DFT results

| crystal | case | method | remark | +1/0 trap level above the valence band edge of amorphous In2O3 [eV] | E_c − E(+1/0), amorphous In2O3 [eV] | +1/0 trap level above the valence band edge of amorphous HfO2 [eV] | E_c − E(+1/0), amorphous HfO2 [eV] |
|---|---|---|---|---|---|---|---|
| an O vacancy near the interface of amorphous HfO2 on amorphous In2O3 | 1.0 Å into the amorphous HfO2 from interface 1, at a site bonded to 3 Hf + 1 In | hybrid DFT (HSE06) | one site in one model; one charge is only metastable; not converged with the cell's size; this method missed its lab check | 2.88 | -0.85 | 3.17 | 2.38 |